At the r²SCAN level, Y2ScAs3 (P-3m1) shows an elastic constant (C11) of 157 GPa, an elastic constant (C12) of 42.2 GPa, an elastic constant (C13) of 53.7 GPa, an elastic constant (C33) of 146 GPa, an elastic constant (C44) of 69.0 GPa and an elastic constant (C14) of 16.3 GPa. At the r2SCAN+rVV10 level, Na3Sn2TaSe6 (C2/m) shows an electrons per atom (filled shells, Sn 5s) of 1.8, a band centre from the valence band top (filled shells, Sn 5s) of -6.23 eV, an electrons per atom (filled shells, Sn 5p) of 1.8, an electrons per atom (filled shells, Ta 5d) of 3.6, an electrons per atom (filled shells, Se 4p) of 4.7 and a band centre from the valence band top (filled shells, Se 4p) of -3.45 eV. According to r²SCAN, Ni2La8C (C2/m) has an electrons per atom (filled shells, C 2p) of 3.1 and a band centre from the Fermi level (filled shells, C 2p) of -1.91 eV. At the r²SCAN level, Pd6CuAg2 (Fmmm) shows a plasma frequency of 5.71 eV, a rms Fermi velocity of 5.25 ×10⁵ m/s, a resistivity times mean free path of 9.37 ×10⁻¹⁶ Ω m², a lowest plasma frequency of 5.21 eV, a highest plasma frequency of 6.04 eV and a resistivity times mean free path along best axis of 8.24 ×10⁻¹⁶ Ω m². According to r2SCAN+rVV10, InTl2SbBr6 (R3) has a nearest neighbours (Sb–Br) of 2.70 Å, a nearest neighbours (In–Br) of 3.08 Å and a nearest neighbours (Tl–Br) of 3.33 Å. According to r²SCAN, In2NiSc5 (Pbam) has an electrons per atom (filled shells, In 5p) of 2.8 and a band centre from the Fermi level (filled shells, In 5p) of -2.01 eV. According to r2SCAN+U shifted to the HSE06 gap, Cr2NiSrO8 (R-3) has a refractive index at 589 nm (across c) of 2.34 and a refractive index at 589 nm (along c) of 2.26. According to r²SCAN, Sr2CoH5 (I4mm) has a mean electron effective mass of 1.60 m_e.